DFT results

Experiment gives bulk CdS (sphalerite, F-43m) a band gap of 2.42 eV (298 K). We ran HSE06@PBE on the (110) surface of zinc-blende CdS [F-43m] (4.2 Å film) and found that its computed smallest direct gap is 2.964 eV.
In the lab, bulk GaN (zincblende, F-43m) shows a band gap of 3.3 eV (0 K). We ran HSE06@PBE on a (110)-oriented zinc-blende gallium(III) nitride surface (film 7.9 angstroms in thickness) and found that its computed smallest direct gap is 2.804 eV.
We ran PBE on an isolated sheet of GeSSe [P3m1] (1-layer) and found that its computed smallest direct gap is 0.759 eV.
We ran PBE on a (110)-oriented MgSnP2 surface [I-42d] (film 4.2 angstroms in thickness) and found that its computed smallest direct gap is 1.580 eV.